Calculated properties

tetragonal Ba2Au6SiGe (space group P4mm), under an applied pressure of 2 GPa | r2SCAN (remark: doubtful: the k-mesh, or the interpolation on it, may be too coarse) | near-Fermi-level density of states (DOS, window half-width ≈ 0.2 eV): 0.453 states/eV per atom
monoclinic ReAu3Cu (space group C2/c), biaxially strained by -2% in the (100) plane | N12 | net spin moment: 0.16 Bohr magnetons per atom
tetragonal K2BaPtO4 (space group I-4m2), biaxially strained by -1% in the (001) plane | PBEsol | volume per atom: 16.8 Å^3/atom
trigonal W2MoO6 (space group P-31m) | vdW-DF2 | computed bandgap energy: 0.00 eV
NaCl-type ZnS | AM05 | near-Fermi-level density of states (DOS, window half-width ≈ 0.2 eV): 0.234 states/eV per atom | avg. Fermi velocity vF: 3.597 10⁵ m/s
tetragonal Ru4FeAl3 (space group P4/mmm), -2.25% [001] uniaxial strain | MS-PBEl | net spin moment: 0.00 Bohr magnetons per atom
orthorhombic BaCdCu4O6 (space group Pmm2) | LDA (remark: doubtful: it includes the strain energy of another functional's geometry) | formation energy: -1.24 eV atom⁻¹
TiAu4 (space group I4/m) | r2SCAN+SOC (remark: doubtful: it includes the strain energy of another functional's geometry) | formation energy: -0.33 eV atom⁻¹
TaCo3Al2 (space group P4/mmm) | HISS | near-Fermi-level density of states (DOS, window half-width ≈ 0.2 eV): 0.293 states/eV per atom
SnZn3S2Se2 (space group Cmm2) | PBEsol (remark: without LO-TO splitting) | highest phonon wavenumber at q = 0 (without LO–TO splitting): 332 cm^-1
tetragonal Ni8Mg (space group I4/mmm) | EAM (force field) | volume per atom: 12.5 Å^3/atom
SrLaPd2As2 (space group Imm2) | r2SCAN | near-Fermi-level density of states (DOS, window half-width ≈ 0.4 eV): 0.323 states/eV per atom